First-principles data

| Compound | System | Method | Remark | Enthalpy change from the free reactants at 298 K [kJ mol⁻¹] |
|---|---|---|---|---|
| product-side complex on the gas-phase ligand-exchange pathway from HfI4 + Ga(CH3)3 to Hf(CH3)I3 + Ga(CH3)2I | singlet | PW6B95-D3(BJ)//ωB97X-D3(BJ) | not checked against measurements | -51.8 |